{"formula": "freestanding (-111)-oriented monoclinic Hf0.5Zr0.5O2 (P21/c) thin film with a thickness of 6 cation layers", "case": "Hf and Zr in alternate planes, with 2 H2O taken up on each face, doped with 2 Gd for Hf and 1 O vacancy per 44 Å² cell, dopants in the outermost cation layer at the face with the higher vacuum level before doping", "xc": "r2SCAN on r2SCAN+rVV10 geometries", "remark": "not checked against measurements", "energy to dissolve cubic bixbyite Gd2O3 in the host and precipitate monoclinic HfO2 [eV per Gd]": -0.181}